Within G₀W₀@r2SCAN, Zn3Al2S6 [C2] is found to have a theoretical E_g^G₀W₀ of 4.31 eV.